Simulation summary

## hydroxylated monoclinic ZrO2(-111), with 4.5 bridging OH per nm², reaction O-H* + (O)2Zr(NMe2)2* → (O)3Zr(NMe2)* + HNMe2 (later ligand exchange; following O-H* + Zr(NMe2)4 → O-Zr(NMe2)3* + HNMe2 and then O-H* + O-Zr(NMe2)3* → (O)2Zr(NMe2)2* + HNMe2; the grafted Zr is bonded to four O of the surface), 1.33 nm² cell
ωB97M-V//r2SCAN+rVV10 results
remark: not checked against measurements; may be largely strain
desorption energy of the gaseous product: 1.70 eV

## Si(111), with one H on each top Si atom, etch step (*Si)SiCl3 + Cl(g) → *Si• + SiCl4(g) (Cl• breaking the last Si-Si back bond; once the site has reacted with 2 HCl), 1.15 nm² cell
r2SCAN+rVV10 results
remark: not checked against measurements; the path was followed in a higher electronic state
desorption energy of the gaseous product: 0.32 eV

## β-Si3N4(10-10) with 4.5 × 10¹⁴ NH2/cm² and 4.5 × 10¹⁴ NH/cm², etch step (*N)3Si(NH2) + HF(g) + HF(g) → (*N)2SiF(NH2) + *NH + HF(g) (HF breaking the Si-N back bond, with a second HF as the proton's relay), 1.32 nm² cell
HSE06-D3(BJ)//r2SCAN+rVV10 with a ωB97M-V cluster correction results
remark: not checked against measurements; a better way to the gas may need less
desorption energy of the gaseous product: 0.91 eV

## α-cristobalite SiO2(101) with 4.9 single silanols per nm², etch step (*NH)2(*O)SiF + HF(g) + H2O(g) → (*NH)(*O)SiF2···*NH2 + H2O(g) (HF adding across the Si-N back bond, with H2O as the proton's relay; NH in place of two of the site's O neighbours), 1.63 nm² cell
ωB97M-V//r2SCAN+rVV10 with a CCSD(T) cluster correction results
remark: not checked against measurements; a better way to the gas may need less
desorption energy of the gaseous product: 0.53 eV

## H-passivated Si(001)-2×1, except at the reaction site, with a single subsurface P atom just below that site, reaction Cl* + H* → HCl(g) (recombinative desorption) at the two atoms of one dimer (Si-Cl and Si-H), 2.36 nm² cell
HSE06-D3(BJ)//r2SCAN+rVV10 results
remark: not checked against measurements
desorption energy of the gaseous product: 0.22 eV

## Mo(110) with a terrace F density of 0.9 per nm², etch step *MoF3 + *F → MoF4(g) (the Mo is an adatom, and takes F from the terrace), 1.12 nm² cell
r2SCAN+rVV10 results
remark: not checked against measurements; the open-shell product is less sure; the path was followed in a higher electronic state
desorption energy of the gaseous product: 4.18 eV

## GaN(0001) with a mixed termination of 75% Ga–OH and 25% Ga–H2O, etch step *Ga + *OH + HCl(g) → *Ga-Cl + H2O(g) (HCl turning OH into H2O), 1.05 nm² cell
HSE06-D3(BJ)//r2SCAN+rVV10 results
remark: not checked against measurements; a better way to the gas may need less; other bonds change too; the polar slab has an unscreened field; the surface is metastable, as it has a lower form
desorption energy of the gaseous product: 0.39 eV

## Cl-covered Si(001)-2×1, reaction PH3(g) + Cl* → PH2* + HCl(g) (exchange with a surface group; the two bonds swap partners) at a surface Ge atom next to Si, 2.36 nm² cell
RPBE//r2SCAN+rVV10 results
remark: not checked against measurements; includes a rearrangement after desorption
desorption energy of the gaseous product: -1.05 eV

## AlN(10-10), with one NH2 on each top Al and one H on each top N, reaction N-H* + AlMe3 → N-AlMe2* + CH4 (first ligand exchange), 0.93 nm² cell
ωB97M-V//r2SCAN+rVV10 results
remark: not checked against measurements; includes a rearrangement after desorption; other bonds change too
desorption energy of the gaseous product: -0.04 eV

## Ir(111) with a terrace Cl density of 1.0 per nm², etch step *IrCl2 + *Cl → IrCl3(g) (the Ir is an adatom, and takes Cl from the terrace), 1.02 nm² cell
RPBE//r2SCAN+rVV10 results
remark: not checked against measurements; other bonds change too; the open-shell product is less sure
desorption energy of the gaseous product: 2.23 eV
desorption energy of the gaseous product (from its lowest adsorbed form found): 2.80 eV

## W(110) with a terrace Cl density of 3.5 per nm², etch step *WCl3 + *Cl → WCl4(g) (the W is an adatom, and takes Cl from the terrace), 1.13 nm² cell
r2SCAN+rVV10 results
remark: not checked against measurements; a structure isn't fully relaxed; the open-shell product is less sure
desorption energy of the gaseous product: 5.54 eV

## Pt(111) with a terrace O density of 0.9 per nm², etch step *Pt + *O → PtO(g) (the Pt is an adatom, and takes O from the terrace), 1.07 nm² cell
RPBE//r2SCAN+rVV10 results
remark: not checked against measurements; its electronic state is in doubt; the open-shell product is less sure; the product is barely a minimum
desorption energy of the gaseous product: 1.89 eV